First-principles data

an O vacancy with added NH near the interface of Si4O5N2 on Si(001), 0.3 Å into the amorphous Si4O5N2 from interface 1; r2SCAN meta-GGA (remark: one site in one model; shallow levels aren't counted); stable charge across the gap of Si 0.00 e
N DB (backed by 2 Si) near the Si(001)/nitrided SiO2 interface, 2.0 Å from interface 2 on the amorphous SiO2 side; r2SCAN meta-GGA (remark: one site in one model; shallow levels aren't counted); stable charge across the gap of Si -1 e
Si dangling bond (backed by two Si and one O) with added NH2 near the interface of HfO2 on Si(001), 0.5 Å deep in Si, interface 1, top HfO2/Si(001) interface; HSE06 hybrid DFT (remark: one site in one model; shallow levels aren't counted; a lower structure may be missing); stable charge across the gap of Si 0.00 e
O vacancy near the interface of HfO2/SiO2 on the (110) surface of Si, 2.2 Å into the amorphous SiO2 from interface 2, the first interface of SiO2 with HfO2, at a site bonded to 1 Hf + 1 Si; HSE06 hybrid DFT (remark: one site in one model; shallow levels aren't counted); stable charge across the gap of Si 0.00 e
dangling bond on nitrogen bridging two silicon atoms, with hydrogen introduced, near the interface of a Si3N4 film on (001)-oriented Si, 0.4 Å from interface 1 on the amorphous Si3N4 side; HSE06 hybrid DFT (remark: one site in one model; shallow levels aren't counted; a lower structure may be missing); stable charge across the gap of Si 0.00 e